Computed values

SiH₂Br + Cl⁺ + 2e⁻ channel in the electron ionization of gas-phase SiH₂ClBr by r²SCAN-D4//ωB97X-D3(BJ) (remark: not checked against measurements) => thermochemical onset at 0 K 17.58 eV